DFT results

[DFT-PBEsol] TiVO4 [Pmma, no. 51]: frequency of the lowest Γ-point optical mode (negative values denote imaginary frequencies) = -118.3 cm-1
[PET-OMAD-S (machine-learned potential)] TaW6 [I4/mmm, no. 139], (100) face, 6.3 Å film: surface energy = 4.12 J/m2